{"compound": "CoNiSi2", "space_group": "P4/mmm", "system": "(110) surface, 5.9 Å thin film", "method": "DFT (PBE)", "vacuum work function [eV]": 4.82}